According to r2SCAN+rVV10, the reaction Se-Se + HF → Se-F + H-Se of one molecule with one Se-Se bond in non-crystalline As₂Se₃ (at one 2.33 Å bond picked as typical, with the attacked Se bonded to 1 Se and 1 As, and the leaving Se to 1 Se and 1 As at an angle of 103° to the bond, in the product) (remark: a learned potential made the glass) has a separation between the attacked Se and the departing Se of 3.29 angstrom, a distance between the attacked Se and the F of the molecule of 1.94 angstrom, a F(molecule)–H(transferred) distance of 2.99 angstrom and a r(leaving Se···transferred H) of 1.50 angstrom.

At the r2SCAN+rVV10 level, an F atom (bonded to Si, and to Ti of the surface) of intact adsorbed SiF2 on bare C54-TiSi2(001) (coverage 0.64 per nm²) (remark: the thin slab distorts; the surface is metastable, as it has a lower form; a bond of the surface opens) shows a d(F–Si) of 1.73 angstrom, a F–Ti(surf) bond length of 2.14 angstrom and a vertical distance above the highest heavy atom of the adsorbate-free surface of 2.1 angstrom.